Sc2CuSb4 [P-4m2, No. 115] by r2SCAN meta-GGA => interband ε2 (0.5 eV) 27, interband ε2 (0.75 eV) 20, interband ε2 (1 eV) 25, interband ε2 (1.25 eV) 25, interband ε2 (1.5 eV) 19, interband ε2 (2 eV) 19
Al2VS4 [C2/m, No. 12] by r2SCAN meta-GGA => elastic constant (C46) -13.7 GPa